Calculated properties

1. a bilayer of SnSSe (S-Sn-Se from the bottom) on HfSe2 sliding from AbC AbC to AbC BcA stacking, sites lettered from the bottom, anions in capitals, strained to a common lattice: optB86b-vdW (remark: not checked against measurements; sensitive to the choice of valence shells) binding energy between the layers in AbC AbC stacking 21.62 meV/Å², barrier for layer sliding away from the AbC AbC registry 30.32 meV per unit cell, interlayer sliding barrier per area (AbC AbC start) 2.503 meV/Å², interlayer sliding barrier out of the AbC BcA stacking 7.18 meV per unit cell, maximum interlayer shear stress for sliding out of AbC AbC stacking 490 MPa
2. MoSe2 multilayer of 5 layers stacked AbA CaC AbA BcB CaC, stacking notation starts at the bottom, capitals mark anions: optB86b-vdW (remark: not checked against measurements; sensitive to the choice of valence shells) interlayer binding energy per interface 24.98 meV/Å²
3. a bilayer of MoSiGeN4 (N-Si-N-Mo-N-Ge-N from the bottom) on WSi2N4 sliding from AbBcBbA BcCaCcB to AbBcBbA CaAbAaC stacking, sites lettered from the bottom, anions in capitals, strained to a common lattice: rev-vdW-DF2 (remark: not checked against measurements; this method probably binds layers somewhat too strongly) interlayer binding energy (in AbBcBbA BcCaCcB stacking) 23.20 meV/Å², sliding barrier (out of AbBcBbA BcCaCcB stacking) 12.35 meV per unit cell, sliding barrier per area (out of AbBcBbA BcCaCcB stacking) 1.661 meV/Å², sliding barrier (out of AbBcBbA CaAbAaC stacking) 12.25 meV per unit cell
4. CdI2 bilayer with antiparallel layers shifting laterally from AbC AcB to AbC BaC stacking order, stacking notation starts at the bottom, capitals mark anions: rev-vdW-DF2 (remark: not checked against measurements; sensitive to the choice of valence shells) interlayer binding energy per unit area 12.87 meV/Å², sliding barrier ΔE 17.44 meV per unit cell, activation energy per unit area for layer sliding 1.118 meV/Å², maximum interlayer shear stress 230 MPa
5. MgI2 bilayer with antiparallel layers shifting laterally from AbC AcB to AbC BaC stacking order, stacking notation starts at the bottom, capitals mark anions: optB86b-vdW (remark: not checked against measurements; sensitive to the choice of valence shells) interlayer binding energy per unit area 15.62 meV/Å², sliding barrier ΔE 15.08 meV per unit cell, activation energy per unit area for layer sliding 1.013 meV/Å², maximum interlayer shear stress 214 MPa
6. anti-aligned MgBr2-on-SnSe2 bilayer under in-plane interlayer translation from the AbC AcB to the AbC BaC registry, sites labeled bottom to top, uppercase for anions and lowercase for cations, strained to the same lattice parameter: optB86b-vdW (remark: not checked against measurements; sensitive to the choice of valence shells) E_bind in the AbC AcB configuration 16.99 meV/Å², ΔE_slide out of the AbC AcB stacking configuration 13.25 meV per unit cell, areal sliding energy barrier out of AbC AcB stacking 1.044 meV/Å², ΔE_slide out of the AbC BaC stacking configuration 11.91 meV per unit cell, peak sliding shear stress from the AbC AcB stacking configuration 231 MPa
7. a 4-layer stack of GaS in AbbA CaaC AbbA BaaB stacking, sites lettered from the bottom, anions in capitals: LDA (remark: not checked against measurements; the LDA lacks long-range dispersion) interlayer binding energy per interface 8.46 meV/Å²
8. 3-layer stack of WSi2N4 in AbBcBbA BaAcAaB AbBcBbA stacking, stacking notation starts at the bottom, capitals mark anions: rev-vdW-DF2 (remark: not checked against measurements; this method probably binds layers somewhat too strongly) interlayer binding energy per interface 26.15 meV/Å²
9. bilayer of H-MoSTe (S-Mo-Te from the bottom) sliding from AbA BcB to AbA CaC stacking, stacking notation starts at the bottom, capitals mark anions: LDA (remark: not checked against measurements; rough, as the gap is nearly or fully closed; the LDA lacks long-range dispersion) interlayer binding energy (in AbA BcB stacking) 16.02 meV/Å²
10. AcBbA BcCaB to AcBbA CaAbC sliding transition in a bilayer of α-In2Se3-type In2S3 with the fourfold sides facing, biaxially strained by +2%, stacking written from the bottom layer up, anion sites capitalized: rev-vdW-DF2 (remark: not checked against measurements; a layer's own planes slip at some shifts, so it may keep its form only by symmetry; this method probably binds layers somewhat too strongly) interlayer binding energy per unit area 15.71 meV/Å²
11. AbbA BccB → AbbA CaaC sliding transition in GaSe-type In2SSe bilayers with S faces at the interface (Se-In-In-S below, S-In-In-Se above), stacking notation starts at the bottom, capitals mark anions: LDA (remark: not checked against measurements; the LDA lacks long-range dispersion) interlayer binding energy per unit area 10.08 meV/Å²
12. a bilayer of GaSe-type Ga2SSe (S-Ga-Ga-Se from the bottom) sliding from AbbA BccB to AbbA CaaC stacking, sites lettered from the bottom, anions in capitals: optB86b-vdW (remark: not checked against measurements; sensitive to the choice of valence shells) interlayer binding energy (in AbbA BccB stacking) 18.96 meV/Å², sliding barrier (out of AbbA BccB stacking) 15.60 meV per unit cell, sliding barrier per area (out of AbbA BccB stacking) 1.328 meV/Å², sliding barrier (out of AbbA CaaC stacking) 12.37 meV per unit cell, peak interlayer shear stress (out of AbbA BccB stacking) 307 MPa
13. bilayer of GaSe-type GaInTe2 (Te-Ga-In-Te from the bottom) on GaSe-type GaInTe2 (Te-In-Ga-Te from the bottom) sliding from AbbA BaaB to AbbA CbbC stacking, stacking notation starts at the bottom, capitals mark anions: optB86b-vdW (remark: not checked against measurements; sensitive to the choice of valence shells) interlayer binding energy (in AbbA CbbC stacking) 18.79 meV/Å², barrier to interlayer sliding starting from AbbA CbbC stacking 32.03 meV per unit cell, sliding barrier per area (out of AbbA CbbC stacking) 2.104 meV/Å², activation energy for interlayer sliding from AbbA BaaB stacking 18.52 meV per unit cell, peak interlayer shear stress (out of AbbA CbbC stacking) 433 MPa
14. 5-layer stack of BN in Ab Ca Bc Ab Ba stacking, stacking notation starts at the bottom, capitals mark anions: rev-vdW-DF2 (remark: not checked against measurements; this method probably binds layers somewhat too strongly) interlayer binding energy per interface 21.28 meV/Å²